[r2SCAN meta-GGA] tetragonal KCaSb (space group P4/nmm, no. 129): formation energy per atom = -1.0 eV per atom
[r2SCAN meta-GGA] Li3Cu (space group R-3m): formation energy per atom = 0.1 eV per atom
[r²SCAN+rVV10] orthorhombic YH2BO4 (space group Fdd2, no. 43): formation energy per atom = -2.5 eV per atom
[DFT (PBE)] orthorhombic Cs2Ag2TiTe4 (space group C222, no. 21): formation energy per atom = -0.8 eV per atom
[r2SCAN meta-GGA] tetragonal K2CaCuF6 (space group P4/mmm, no. 123): formation energy per atom = -3.0 eV per atom
[r²SCAN+U] BiFeO3 (space group Pbam): formation energy per atom = -1.5 eV per atom
[r²SCAN+rVV10] LiMnGeF7 (space group P3): formation energy per atom = -2.9 eV per atom
[r2SCAN meta-GGA] trigonal La5Cr3Tc3O18 (space group P3, no. 143): formation energy per atom = -2.8 eV per atom